DFT results

NaF2 (space group P-1) / r2SCAN+rVV10 / density: 2.65 g/cm³ / cohesive energy: 2.98 eV/atom
RhIrIn2 (space group Fm-3m) / r2SCAN / formation energy: -0.3 eV/atom
osmium pentafluoride (space group C2221) / r2SCAN+rVV10 / largest altermagnetic splitting: 0.06 eV / mean altermagnetic splitting: 0.013 eV / lead of the best altermagnetic order over the best other: 0.3 meV per magnetic atom
MnFe2SiN4 (space group Pmn21) / r2SCAN / volume: 11 Å³/atom
SrMo2O7 (space group C2/c) / r2SCAN / bulk modulus: 36 GPa
potassium phosphide (space group P63/mmc) / LAK / magnetic moment: 0.0 μB/atom
NaH2BS3O12 (space group P1) / HSE06 / calculated least direct gap: 8.38 eV
Cs2CrS2 (space group Ibam) / PBE / formation energy: -0.9 eV/atom
ThU2Se3S3 (space group P-62m) / r2SCAN / calculated least direct gap: 0.30 eV
LiCuO (space group I4/mmm) / PBE / density: 4.10 g/cm³ / energy above competing phases: -41 meV/atom / cohesive energy: 3.95 eV/atom
CaHfS2 (space group P63/mmc) / r2SCAN / formation energy: -1.8 eV/atom
NbIBr3 (space group Immm) / HSE06 / calculated band gap: 1.7 eV
Na4Lu3FeO8 (space group C2/m), double counting: following, kelvin: 600 / PBEsol+DMFT at 600 K, paramagnetic / paramagnet's gap by DMFT: 4.5 eV / paramagnet's largest lasting local moment along one axis by DMFT: 4.7 μB / largest instantaneous local moment along one axis by DMFT: 4.77 μB
NaGeO(PO4) (space group Pna21) / DD-r2SCANH with spin-orbit coupling / calculated band gap: 8.2 eV
Hg3S2 (space group C2) / HSE06+D3 / calculated band gap: 1.4 eV
Sr2FeScO5 (space group Ima2) / r2SCAN+U / largest atomic moment: 3.69 μB / magnetisation: 0.00 T / lead of parallel spins over the best other order: -127 meV per magnetic atom
Li3V2O5 (space group C2/c) / r2SCAN+U / largest atomic moment: 1.46 μB / magnetisation: 0.00 T / lead of parallel spins over the best other order: -23.9 meV per magnetic atom
TaReTe4 (space group Pmmn) / r2SCAN+rVV10 / formation energy: -0.3 eV/atom
K3Ni4O8 (space group R-3m) / r2SCAN+rVV10 / volume: 12 Å³/atom
Th2Pd2Sn (space group Cmmm) / PBEsol / volume: 23 Å³/atom
NiVO3 (space group R-3) / r2SCAN+rVV10 (remark: the magnetic order is undecided) / magnetic moment: 0.0 μB/atom
Cr3As (space group Pm-3n) / PBE / shear modulus: 122 GPa / Young's modulus: 312 GPa
K2LiInSb2 (space group P-4m2) / PBE / volume: 32 Å³/atom
manganese(VI) oxide (space group P4/mmm) / r2SCAN+U / shear modulus: 41 GPa / Young's modulus: 112 GPa